Simulation summary

With PET-OMat-S (machine-learned potential), we obtain for MgIrRhAl (F$\bar{4}$3m) a softest optical mode frequency at q = 0 (negative if unstable) of 164.7 cm-1.